{"compound": "Zn(C3H4N2)2(H2O)4²⁺ (aq)", "system": "octahedral, singlet, ligand bound by 2 ring N, protonated at ring N ×2; ligand, in any protonation state: imidazole", "method": "B3LYP-D4/C-PCM with 12 explicit outer waters", "avg. d(Zn–N_ring) [Å]": 2.092, "mean Zn–O(water) bond distance [Å]": 2.203, "count of donated hydrogen bonds to outer-sphere water": 9, "number of hydrogen bonds donated to the solute by outer-shell water molecules": 2}